Calculated properties

Al, (001) slab, roughly 10 angstroms thick | DFT-LDA | work function 4.42 eV
RuO₂ (No. 136), (100) slab, 11.2 Å thick film | DFT (PBEsol) | work function 5.69 eV [expt.: RuO2 (P42/mnm): work function = 4.9 eV]
Nb₂CN (No. 156), (11-20) slab, 8.1 Å thick film | DFT (PBEsol) | work function 3.90 eV
Hf₂CN (No. 166), (11-20) slab, 4.8 Å thick film | DFT (PBEsol) | work function 3.62 eV